First-principles data

SrGeSe2 (Pmc21) was studied in r2SCAN+rVV10, where its energy of formation equals -1.3 eV/atom.

Within strained cells' levels (r2SCAN, without spin-orbit coupling), orthorhombic NaSb$_{3}$O$_{4}$Br$_{2}$ (Amm2, #38) is found to have an electrons' deformation potential of 4.5 eV.

Within HSE06, monoclinic LaN$_{2}$ (C2/c, #15) is found to have a calculated band gap of 0.0 eV.

Within Boltzmann equation in r2SCAN+U, triclinic CuTiO$_{3}$ (P$\bar{1}$, #2) is found to have a share of the lattice thermal conductivity that is tunnelling between modes at 300 K by the Boltzmann equation in r2SCAN+U of 6.55 % and a mean width of the phonons, as a share of their frequency, at 300 K by the Boltzmann equation in r2SCAN+U of 2.55 %.

Within r²SCAN, trigonal CaLaAgF$_{6}$ (P3, #143) is found to have a net moment of 0.0 μB/atom.

Within r²SCAN, Li2Zn3F8 (C2/m) is found to have a shear modulus of 22 GPa and a Young's modulus of 58 GPa.

tetragonal Sc$_{3}$InS$_{6}$ (I4$_{1}$/amd, #141) was studied in r²SCAN, where its energy of formation equals -1.8 eV/atom.

Within anisotropic Eliashberg theory in r2SCAN, ScHf3 (P63/mmc) is found to have a superconducting temperature by anisotropic Eliashberg theory in r2SCAN of 0.1 K.

Within r²SCAN, orthorhombic La$_{3}$Ni$_{4}$Ge$_{4}$ (Immm, #71) is found to have a shear modulus of 34 GPa and a Young's modulus of 92 GPa.

BaZnGeSe4 (Ama2) was studied in r2SCAN, of the electrons alone, at long wavelengths, where its birefringence equals 0.251 and its refractive index equals 2.346.

Within r²SCAN, the (110) surface plane of monoclinic Sc$_{6}$Se$_{2}$S (P2$_{1}$/c, #14) is found to have a surface energy of 1.1 J/m2.

monoclinic Ba$_{3}$CaPd (Cm, #8) was studied in LDA, where its density equals 4.69 g/cm³, its energy above competing phases equals 38 meV/atom and its states at Fermi level equals 0.83 per eV per atom.

Within r2SCAN+rVV10, tetragonal MgGa$_{2}$SiN$_{4}$ (I$\bar{4}$2m, #121) is found to have a lattice thermal conductivity in its best direction at 300 K by the Boltzmann equation in r2SCAN of 92.05 W/(m K).

orthorhombic Al$_{5}$As$_{3}$S$_{3}$ (Pmm2, #25) was studied in HSEsol, where its calculated band gap equals 2.2 eV.

Within r2SCAN+rVV10, orthorhombic Ba$_{4}$Ag$_{4}$Si$_{2}$Te$_{9}$ (Pbam, #55) is found to have an energy of formation of -1.0 eV/atom.

Within HSE06, BaZnOS (Cmcm) is found to have an energy of formation of -1.9 eV/atom.